Calculated properties

Within GGA-PBEsol, monoclinic Na4Ta3NbSe6Te2 [Cm] is found to have an energy of mixing ΔE_mix (reference states: Na2Nb2Se3Te and Na2Ta2Se3Te, both in space group P3m1) of 1.014 meV atom⁻¹.